Co(iPr-amd)2 adsorbed on Co/Si-terminated CoSi(100) precovered with 2.6 CH3 per nm², 1.56 nm² cell, iPr-amd: N,N'-diisopropylacetamidinate
functional: rev-vdW-DF2
remark: a bond is so stretched that an adsorbate may be little more than its pieces
net Bader charge on the adsorbate: -1.09 e
work function change on adsorption: -0.94 eV
highest harmonic wavenumber of the adsorbate: 3130 cm-1

second activated complex formed as H3PO4 acts with H3O⁺ to break the Si–O bond of Si(OSiH3)2(OH)-OH (a cluster mimicking SiO2) in aqueous solution, 3 further explicit waters, etchant at 1 mol/L, its parts already together, associative path; at this point: Si-O breaks
functional: ωB97M-V/SMD//B3LYP-D4
Si-O Wiberg bond order (bond to the leaving group): 0.25
intrinsic atomic orbital charge on the central Si: 1.90 e
intrinsic atomic orbital charge on the leaving O: -0.73 e

zinc-blende GaAs (F-43m), Si on As's site next to a vacancy of As, net spin 1 μB at charge +1 and 0 μB at charge 0
functional: HSE06 hybrid DFT
remark: one charge is never the lowest (negative U); from an extrapolated curve; such values missed their lab check
relaxation energy (charge +1, from the geometry of charge 0): 0.73 eV

polar Pca2_1 Hf0.5Zr0.5O2(001) slab between two IrAl(110) electrodes held at the same potential, idealized single-domain stack with sharp interfaces, ordered alloy film of 8 cation planes, its in-plane lattice imposed on IrAl (CsCl prototype), polarization taken as the change from cubic fluorite
functional: PBEsol on r2SCAN+rVV10 geometries
remark: not checked against measurements
out-of-plane electric field in the film (negative if it opposes the polarization): 1.6 MV/cm

vitreous Na2Si2O5, reaction Na-O + NH3 → Na-NH2 + H-O of one molecule with one Na-O bond, for cleavage of one typical Na–O bond of length 2.28 Å, Na center bound to 5 O, departing O bound to 1 Si and 3 Na, angles at O of 86°, 99° and 134° to the bond
functional: r2SCAN+rVV10
remark: this method missed its lab check on reaction energies; a learned potential made the glass; other bonds change too; the search is unsure in glasses with a metal; includes a lasting rearrangement of the glass
free energy of reaction (each gas at 1 bar, 25 °C): 1.94 eV
free energy of reaction (each gas at 1 bar, 400 °C): 2.54 eV
free energy of reaction (each gas at 1 bar, 900 °C): 3.27 eV

ordered Ga0.875Al0.125As (F-43m), tantalum incorporated on the aluminum sublattice (Ta_Al), ordered alloy, elemental reference states for all atomic chemical potentials
functional: rev-vdW-DF2 with HSE06 band edges
remark: not checked against measurements
formation energy with Fermi level in mid gap: 2.96 eV
most stable charge with Fermi level in mid gap: 1 e

gas-phase dissociative ionization e⁻ + CoCp(NMe3) → Co(NMe3)⁺ + Cp + 2 e⁻
functional: B2GP-PLYP-D3(BJ)//ωB97X-D3(BJ)
remark: not checked against measurements
thermochemical threshold energy at 0 K: 9.26 eV

Al0.75Sc0.25N with 6.25% cation-site Zr doping compensated by 2.08% cation-site vacancies in the layered-hexagonal (h-BN-type) phase, layers held planar, pinned to the wurtzite polymorph's (0001) surface mesh, biaxial in-plane strain of -2%, cation disorder from a single Al32Sc12Zr3N48 SQS
functional: HSE06 on r2SCAN+rVV10 geometries
remark: not checked against measurements
highest filled level relative to the wurtzite film's (aligned at the anions): 0.54 eV
lowest empty level relative to the wurtzite film's (aligned at the anions): -0.25 eV

amorphous Al2O3 with 7.2 OH per nm², band of the symmetric Al-O stretch of OH bonded to two Al (one mode per cell), 1.1 nm² cell
functional: DFT (PBEsol)
remark: not checked against measurements; one small patch, and a learned potential made the glass; less sure, as it couples to atoms that were held; rough, from few k-points
infrared intensity (per cell, summed over both in-plane directions): 39 km/mol

SnCl4 + CH3CH2OH → Sn(CH3CH2O)Cl3 + HCl (gas-phase protonolysis)
functional: CCSD(T)//ωB97X-D3(BJ)
remark: the same calculation in ωB97M-V missed its lab check on activation energies; the saddle lies below the separated products; its basis overbinds saddles with such heavy atoms, so the barrier is probably too low
activation enthalpy at 298 K (from separated reactants, singlet path): 39.0 kJ/mol

Ge/Al(111) (single adatom)
functional: transition-state theory on PBEsol
remark: the same calculation in r2SCAN+rVV10 missed its lab check on barriers; the saddle is unconfirmed; the prefactor is assumed, and may be tenfold off; only a scale, as the barrier is under 3 kT
rate per path of hopping in the easiest direction (25 °C): 1.5e+12 s⁻¹
rate per path of hopping in the easiest direction (100 °C): 2.5e+12 s⁻¹
rate per path of hopping in the easiest direction (250 °C): 4.8e+12 s⁻¹
rate per path of hopping in the easiest direction (400 °C): 7.4e+12 s⁻¹

amorphous SiOₓ with x = 1.5 (modelled as Si44O66), reaction Si-O + NH3 → Si-NH2 + H-O of one molecule with one Si-O bond, at one 1.63 Å bond picked for a low product, with the attacked Si bonded to 4 O, and the leaving O to 2 Si at an angle of 153° to the bond
functional: transition-state theory on r2SCAN+rVV10
remark: not checked against measurements; the glass is a bond-switching model; may be several orders of magnitude too high; no tunnelling or back reaction
log10 of the rate constant in s⁻¹ (once the molecule is beside the bond, 25 °C): -7.6
log10 of the rate per bond in s⁻¹ (in equilibrium with the gas at 1 bar, 25 °C): -9.6

added hydrogen atom in amorphous W4N, mean of the supercells, without zero-point correction
functional: r2SCAN meta-GGA
remark: not checked against measurements; a learned potential made the glass
solution energy at the most stable site (per atom, from H2 gas): -0.23 eV

post-reactive complex for RuHF4 + SiH4 → RuH2F3 + SiH3F (ligand exchange, gas phase), on the quartet potential energy surface
functional: PBE0-D3(BJ)//ωB97X-D3(BJ) (ωB97X-V for some structures)
remark: not checked against measurements
enthalpy at 298 K relative to the separated reactants: -22.1 kJ/mol

the gas-phase protolysis SiH2I2 + CH3CH2OH → SiHI2OCH2CH3 + H2
functional: ωB97X-D3(BJ)
reaction entropy at 298 K and 1 bar: -48.7 J/(mol K)
zero-point contribution to the reaction enthalpy: -17.3 kJ/mol

AlN(10-10) with one OH on each surface Al atom and one H on each surface N atom, F atom (in F5W; bonded to W; one of 5 alike) of the adsorbed product of the step O-H* + WF6 → O-WF5* + HF, 1.08 nm⁻² coverage
functional: r2SCAN ΔSCF on r2SCAN+rVV10 geometries
remark: its lab check passed, but had no case like this; the surface is metastable, as it has a lower form; the product may have lower forms
core-level F 1s binding energy (from the vacuum level of the adsorbate-free surface, calibrated to one measured line): 690.93 eV

gaseous SbCl2(NHtBu), name: (tert-butylamido)dichloroantimony
functional: G0W0@ωB97X-D3(BJ)//ωB97X-D3(BJ)
remark: not checked against measurements
binding energy of occupied level 8 (counted from the highest, with levels of like energy grouped): 12.6 eV
binding energy of occupied level 9 (counted from the highest, with levels of like energy grouped): 13.0 eV
binding energy of occupied level 10 (counted from the highest, with levels of like energy grouped): 13.4 eV
binding energy of occupied level 11 (counted from the highest, with levels of like energy grouped): 13.5 eV
binding energy of occupied level 12 (counted from the highest, with levels of like energy grouped): 13.8 eV
binding energy of occupied level 13 (counted from the highest, with levels of like energy grouped): 14.2 eV

amorphous In-Ga-Zn oxide (In:Ga:Zn = 3:1:1), In atom (bonded to 6 O; to 5 O without the defect; 1.97 Å from the defect) at an O vacancy (charge +2; the missing O was bonded to 2 In and 2 Zn; nearest metals In at 2.0 Å, In at 2.2 Å, Zn at 2.6 Å, Zn at 2.9 Å and Zn at 3.1 Å)
functional: LAK on r2SCAN geometries
remark: such values missed their lab check, which had only other elements; a learned potential made the glass; includes a lasting rearrangement of the glass
quadrupole coupling C_Q of ¹¹⁵In: 175 MHz

copper dialuminide (CuAl2) (I4/mcm), randomly distributed Zr_Al substitutional defects, Al-site fraction 18%, overall site fraction 11.9/100
functional: r2SCAN on PBEsol geometries
remark: many defects may have changed form on relaxing
density of states at the Fermi level: 0.38 states/(eV atom)

silicon (Si) (Fd-3m), Cl interstitial at the vacancy-type Frank partial, Burgers vector 1/3⟨111⟩, line along ⟨110⟩, fault plane (111), core structure: 5/7 ring, with every atom fourfold, one defect per 15.4 Å of line
functional: dielectric-dependent r2SCAN hybrid on r2SCAN geometries
remark: the same calculation in r2SCAN missed its lab check
binding energy to the dislocation (positive if they attract, charge +1): 2.27 eV

Si3H8 adsorbed on Si-terminated MnP-structured RhSi(011) (b < a < c) precovered with 12.6 Si nm⁻², simulation cell of 1.58 nm² in the surface plane
functional: RPBE//rev-vdW-DF2
remark: the same calculation in rev-vdW-DF2 missed its lab check on clean surfaces; an adsorbed state may be short-lived; it may split as it lands; the search may have missed a lower arrangement of the layer; it binds differently on the clean surface
change in adsorption energy from the clean surface (positive if weaker): 0.16 eV

Si vacancy near the Al2O3/Si(001) interface, 8.6 Å into the Si from interface 2, the lower (001) face of Si against Al2O3, at a site bonded to 4 Si, Fermi level at the VBM of Si, against Si
functional: HISS
remark: one site in one model; a nearby site is lower; a lower state of another sort isn't counted; not checked against measurements
formation energy (charge +2): 4.42 eV

V_O+F near the SiO2/4H-SiC polar-face interfaces, depth 5.0 Å from interface 1 into amorphous SiO2, 4H-SiC Si face (0001)
functional: r2SCAN meta-GGA
remark: one site in one model; not checked against measurements
binding energy (positive if bound) relative to interstitial F 3.2 Å into the amorphous SiO2 (Fermi level at the VBM of 4H-SiC): 5.51 eV
binding energy (positive if bound) relative to interstitial F 3.2 Å into the amorphous SiO2 (Fermi level at mid-gap of 4H-SiC): 2.90 eV
binding energy (positive if bound) relative to interstitial F 3.2 Å into the amorphous SiO2 (Fermi level at the CBM of 4H-SiC): 1.04 eV

oxygen vacancy near the SiO2/Si(110) interface, 2.6 Å into the amorphous SiO2 from interface 1, total charge 0, reaction: Si-Si + H2 → Si-H + H-Si
functional: HISS
remark: one path at one site in one model; may include a change elsewhere in the stack; not checked against measurements
energy of the initial state relative to the neutral site alone and H2 in the gas: 0.08 eV
energy of the transition state relative to the neutral site alone and H2 in the gas: 2.38 eV
energy of the final state relative to the neutral site alone and H2 in the gas: -0.89 eV